Computed values

| compound | symmetry | method | result |
|---|---|---|---|
| Cs2CeSnSe4 | P2/m | r2SCAN+rVV10 | b-axis electron effective mass 5.8 m0 |
| Sc3Zr3CuTe2 | P-62m | r2SCAN meta-GGA | Sc-site Vzz -3.79 ×10²¹ V/m²; electric field gradient asymmetry η at the scandium nucleus 0.48; size of the Sc NMR quadrupolar coupling CQ 20.2 MHz; highest zero-field quadrupole resonance frequency of the Sc nuclei 4.22 MHz; Zr-site Vzz 4.49 ×10²¹ V/m²; electric field gradient asymmetry η at the zirconium nucleus 0.46 |
| Sc6GeSi2Se3 | C2/m | r2SCAN meta-GGA | second-order elastic constant C46 -12.2 GPa |
| ordered Cs0.625Rb0.375Br | R-3m | r2SCAN+rVV10 | DOS effective mass md* of the conduction band 0.38 m0; conduction band effective density of states Nc at 300 K 5.9e+18 per cm³; spacing of the two lowest CBs 0.55 eV; valence-band hole effective mass 2.7 m0; valence-band density-of-states effective mass 11 m0; effective density of states for holes at T = 300 K 9e+20 per cm³ |
| V2Ni3B2 | Cmmm | r2SCAN meta-GGA | unscreened Drude plasma energy 3.61 eV; lowest principal unscreened plasma frequency 2.29 eV; lowest plasmon energy ħω_pl 11.90 eV; Q_LSP (−ε′/ε″) at 633 nm 0.13; opaque-surface solar absorptance α_sol 36 %; luminous transmittance T_lum for a 10 nm thin film 19 % |
| orthoferrite YbFeO3 | - | r2SCAN+U | DOS effective mass md* of the conduction band 35 m0; conduction band effective density of states Nc at 300 K 5.2e+21 per cm³; energy distance to the next-lowest conduction band with the same spin orientation 0.00 eV; valence-band hole effective mass 4.3 m0; valence-band density-of-states effective mass 6.9 m0; effective density of states for holes at T = 300 K 4.5e+20 per cm³ |
| Pt2CuZn6 | C2/m | r2SCAN meta-GGA | B0 146 GPa |
| Na2TcCl2F4 | C2/m | r2SCAN meta-GGA | magnetization 0.22 T |
| PbVO2(PO4) | P21/c | r2SCAN meta-GGA | second-order elastic constant C46 -6.6 GPa |
| K3AcNp2S6 | C2/m | r2SCAN+rVV10 | me* 0.49 m0 |
| MgZr2C | R3m | r2SCAN meta-GGA | 4d orbital population per Zr atom (occupied states) 3.0; mean energy of the filled zirconium 4d states measured from the Fermi level -2.15 eV; 2p orbital population per C atom (occupied states) 3.3; mean energy of the filled carbon 2p states measured from the Fermi level -3.29 eV |
| Zr2Fe3Si | P63/mmc | r2SCAN meta-GGA | average net Bader charge per Zr atom 1.36 e; average net Bader charge per Fe atom -0.58 e; average net Bader charge per Si atom -1.00 e |